The reaction Si-O + HCl → Si-Cl + H-O of one molecule with one Si-O bond in amorphous SiO2 (OH/Si = 1/6, modeled as Si36O75H6) (arithmetic mean across 3 typical bonds) was studied in PBE0-D3(BJ) on r2SCAN+rVV10 geometries (remark: the same calculation in r2SCAN+rVV10 missed its lab check on reaction energies; the glass is a bond-switching model; at some sites the attacked bond doesn't fully break; at some sites it includes a lasting rearrangement of the glass), where its energy of reaction from the separated gas molecule and glass, negative when energetically favored equals 0.75 eV.
Within transition-state theory on optB88-vdW//r2SCAN+rVV10, the reaction [C4H12NSi]H* + HfCl4 → [C4H12NSi]HfCl3* + HCl at a full inhibitor layer of bis(dimethylamino)dimethylsilane (bound by SiMe2(NMe2)2 + 2 H* → SiC4H13N* + C2H7N; 2.0 per nm²) on amorphous WO3 with 4.1 OH per nm² (a model of tungsten's native oxide) (1.46 nm² cell, gas at 10 Pa) (remark: not checked against measurements; a product has no bond to the surface, and might desorb; from a constrained structure, not a true saddle; one patch of a glass that a learned potential made; other bonds change too; the products lie above the transition state; the reference layer relaxed to a lower form; with estimated vibrations) is found to have a log10 of net reaction events per site per second at 150 °C, disregarding competing reactions of -3.3, a log10 of net reaction events per site per second at 250 °C, disregarding competing reactions of -0.4 and a log10 of net reaction events per site per second at 350 °C, disregarding competing reactions of 0.0.
Within rev-vdW-DF2, the band of the symmetric B-Cl stretch of Cl bonded to B and Ru (mixed with the motion of the slab's own bonds; skeletal bend at Ru bonded to B, Cl and 9 Ru; one mode per cell) at the reacting site after the step BCl3 → BCl2* + Cl* on clean Ru(0001) (simulation cell of 1.0 nm²) (remark: such values missed their lab check in r2SCAN+rVV10; the product may have lower forms) is found to have a harmonic frequency ω of 299 cm-1.
Ge–Sn bond oxidation in Ge(OH)3-SnH3 (GeSn cluster model) by aqueous H2O2 (1 M etchant, 3 extra explicit solvent waters, competing path to the lowest found, oxidation in multiple steps) was studied in ωB97M-V/C-PCM//B3LYP-D4 (remark: this method missed its lab check), where its largest free energy barrier at 25 °C measured from the reactants or any preceding minimum equals 113.9 kJ/mol.
the gas-phase protolysis Pt(MeCp)(CH3)3 + HCl → Pt(MeCp)(CH3)2Cl + CH4 was studied in ωB97M-V//ωB97X-D3(BJ) (remark: this method missed its lab check on activation energies), where its H(TS) − ΣH(isolated starting reactants) at 298 K for step 1 of 2 on the singlet path equals 105.5 kJ/mol.
Within r2SCAN meta-GGA, W on Mo's site at the top of the slip by 1/2[11-1] on (112) in Mo in Im-3m (remark: not checked against measurements) is found to have a ΔE_seg (site adjacent to the fault plane, nearest position, negative = segregation favored) of 0.094 eV and a ΔE_seg (most favorable site near the fault, negative = segregation favored) of 0.023 eV.
A surface Zn atom (bonded to 2 O, and to Ru of the adsorbate; 0.9 Å below the adsorbate-free surface's top heavy atom) beside intact adsorbed Ru(EtCp)2 on bare a-InGaZnO4 surface (adsorbed at a surface density of 0.86 × 10¹⁴ per cm²) was studied in r2SCAN+rVV10 (remark: one small patch, and a learned potential made the glass; a bond of the surface opens), where its shortest Zn–O bond equals 1.88 Å, its longest Zn-O bond distance equals 1.91 Å and its surface–adsorbate Zn–Ru bond length equals 2.52 Å.
Within r2SCAN+rVV10, the reaction [C5H9O2]* + HfCp(NMe2)3 → NMe2* + [C5H9O2]Hf(C5H5)(NMe2)2* (HfCp(NMe2)3 = (cyclopentadienyl)tris(dimethylamido)hafnium) at a full inhibitor layer of pivalic acid (bound by tBuCOOH → C5H9O2* + ½ H2; 3.4 per nm²), less one molecule per cell, on clean Cu(111) (supercell area of 1.48 nm²) (remark: not checked against measurements; a product has no bond to the surface, and might desorb) is found to have an E(adsorbed products) − E(separated reactants) of -1.24 eV.
wurtzite AlN co-doped with Mg (8.33% of cation sites) and Si (8.33% of cation sites) ((0001) growth plane, -3% biaxial strain, one quasi-random Al40Mg4Si4N48 simulation cell, free of domain walls) was studied in r2SCAN+rVV10, where its clamped-ion piezoelectric constant e33 equals -0.55 C m⁻², its internal-strain part of the piezoelectric stress constant e33 equals 1.54 C m⁻² and its clamped-ion C33 equals 537 GPa.
Within r2SCAN + Boltzmann transport with a constant mean free path, La4Pb3 in I-43d (r2SCAN-relaxed structure) (remark: this method missed its lab check; its Fermi surface is small, so slight doping could change this greatly; it has a gap, or nearly one, in some functional, so may be no metal; the mean Hall coefficient's sign depends on the scattering that is assumed; the bands' parts of the mean Hall coefficient nearly cancel, so unequal scattering could change even its sign) is found to have an ordinary RH at 295 K (low-field limit, negative if electron-like) of -134 ×10⁻¹⁰ m³/C.
polar Pca2₁ ZrO2 containing Sc on 6.25% of cation sites together with compensating O-site vacancies on 1.56% of O sites (Zr30Sc2O63 SQS (one configuration), (111) film strained biaxially by +3%, collective polarization reversal, anions crossing the cation planes, Pbcm-mediated) was studied in DFT (PBEsol) (remark: the same calculation in r2SCAN+rVV10 missed its lab check; the polar phase is strongly distorted; real films switch at far lower fields), where its intrinsic switching field from the maximum slope of the energy path, forward equals 16.0 MV/cm and its intrinsic Ec from the steepest slope of the path (backward) equals 16.4 MV/cm.
An ordered monolayer of the alcohol C18H38O (R-OH → RO* + H*, R = octadecyl, H* on a surface anion) on bare monoclinic HfO2(001) (3.79 molecules per nm², 1 per cell) was studied in optB88-vdW on rev-vdW-DF2 geometries (remark: this kind of calculation missed its lab check; such changes were mostly too negative), where its ΔΦ (vacuum level shift, no band bending) equals -1.36 eV.